Computed values

Cu2InAlO4 (P2/m) (+1% biaxial strain in the (100) plane, other dimensions held) was studied in r2SCAN+D4, where its computed band gap equals 1.32 eV. InAlPAs (Cm) was studied in GW (G₀W₀@r2SCAN), where its computed band gap equals 1.98 eV. C2N4O4Te3 (C2/c) (+2.4% uniaxial strain along [010], other dimensions held) was studied in r2SCAN, where its computed band gap equals 0.93 eV. Within HSE06, MgHg4S2Se3 (R3m) (-2.25% biaxial strain in the (0001) plane) is found to have a computed band gap of 0.32 eV. Cd<sub>3</sub>Hg<sub>2</sub>SSe<sub>4</sub> (R3m) was studied in SCAN0, where its computed band gap equals 1.23 eV. CrBiTe2 (R-3m) was studied in HISS, where its computed band gap equals 0.00 eV. Ag<sub>2</sub>CdSiSe<sub>2</sub>Te<sub>2</sub> (Pm) was studied in HSE06, where its computed band gap equals 1.10 eV. Ba<sub>3</sub>NiNb<sub>2</sub>O<sub>9</sub> (barium nickel niobate) (P-3m1) (-1.5% uniaxial strain parallel to [11-20]) was studied in HSE06, where its computed band gap equals 4.21 eV. MoH<sub>3</sub>F<sub>3</sub> (R3m) was studied in PBEsol+DMFT, where its computed band gap equals 3.02 eV. Within HSE06, D022 niobium trialuminide (+2.25% [100]/[001] shear strain) is found to have a computed band gap of 0.00 eV. Experiment gives unstrained NbAl3 (phase not stated) a band gap of 0 eV (metallic, no gap). Within r2SCAN, Ni<sub>8</sub>Zn<sub>5</sub>HgGe<sub>2</sub> (Cmmm) ((001)-plane biaxial strain: +2.4%, cell clamped out of plane) is found to have a computed band gap of 0.00 eV. PdPt3In4 (Im-3m) (+0.75% uniaxial strain along [110]) was studied in HISS+SOC, where its computed band gap equals 0.00 eV. Within r2SCAN, Ca<sub>2</sub>Pt<sub>2</sub>In (C2/c) (biaxial ε<sub>∥</sub> = +0.5%, (100) plane) is found to have a computed band gap of 0.00 eV. Within HSE06, CrPdP (P-62m) (spins up-up-down) is found to have a computed band gap of 0.00 eV. Within HSE06, Pt4Cu2InGa (I4/mmm) is found to have a computed band gap of 0.00 eV. RbLiAg2Se2 (C2/m) was studied in WC (remark: doubtful: it relaxed to a cell whose proportions differ from the given one's by over 8%), where its computed band gap equals 1.86 eV. In<sub>2</sub>HfSiO<sub>7</sub> (Cm) (+1.6% uniaxial strain parallel to [001]) was studied in GW (G₀W₀@HSE06), where its computed band gap equals 5.22 eV. Within PBEsol, Y2AsBi (P4/mmm) (on the lattice of Y2AsSb) is found to have a computed band gap of 0.00 eV. C<sub>5</sub>H<sub>6</sub>N<sub>2</sub>O<sub>4</sub> (P-1) ((010)-plane biaxial strain: +3%, cell clamped out of plane) was studied in LDA, where its computed band gap equals 3.14 eV. Within HSE06, KB<sub>2</sub>BiO<sub>6</sub> (R-3) is found to have a computed band gap of 3.31 eV. Within HSE06, Hg4S2SeTe (P-4m2) is found to have a computed band gap of 0.00 eV. V<sub>2</sub>GaO<sub>6</sub> (C2/m) was studied in optB88-vdW, where its computed band gap equals 0.00 eV. Within Hartree-Fock, La2YBiO4Te2 (Amm2) (-2% uniaxial strain along [010]) is found to have a computed band gap of 7.07 eV. Within evGW0@PBEsol, Sr<sub>3</sub>Sb<sub>2</sub>O<sub>8</sub> (R-3m) is found to have a computed band gap of 5.14 eV.